Computed values

Formula & Symmetry & Functional & Mean atomic volume [A^3/atom] \\
\hline
ordered Rb$_{0.5}$K$_{0.5}$NaSe & P4mm, no. 99 & PET-OMat-S (machine-learned potential) & 31.0 \\
YScAgCu & F$\bar{4}$3m, no. 216 & r2SCAN meta-GGA & 20.5 \\